Calculated properties

Crystal; Case; Theory; Remark; Arrhenius activation energy of molecular desorption (400 °C) [eV]; Log10 of the prefactor of molecular desorption in s⁻¹ (400 °C); Log10 of the rate constant of molecular desorption in s⁻¹ (250 °C); Log10 of the rate constant of molecular desorption in s⁻¹ (400 °C); Log10 of the rate constant of molecular desorption in s⁻¹ (550 °C)
bare Mo(110); "MoOCl4 adsorbed on a full inhibitor layer of acetic acid (bound by AcOH → C2H3O* + O* + ½ H2; 3.9 per nm²), less one molecule per cell,, 1.54 nm² cell"; transition-state theory on r²SCAN+rVV10; "not checked against measurements; with estimated vibrations"; 3.73; 17.6; -18.4; -10.4; -5.3